With r2SCAN+D3(BJ), we obtain for a neutral vacant Zn site (Va$_{\mathrm{Zn}}$) (6-fold site) in ordered Mg$_{0.5}$Zn$_{1.5}$SnO$_{4}$ (space group Imm2) (28-atom host supercell) a calculated widest gap near the Fermi level of 1.603 eV and a calculated gap between filled and empty levels of 0.000 eV.